Computed values

4H-carborundum, substitutional Ca impurity at the Si site, 4H, Si(k) site, charge state +1, 3 unpaired electrons, free-carrier scattering neglected, defect concentration 1 × 10²⁰ cm⁻³, directionally averaged by r²SCAN + T-matrix and Boltzmann transport (remark: this method missed its lab check on dopants that give free carriers; the defect's scattering is probably a little low; leaves out scattering by the defect's spin or reorientation) => lattice thermal conductivity κ_L at 300 K including only the force-constant perturbation of the defect 160 W/mK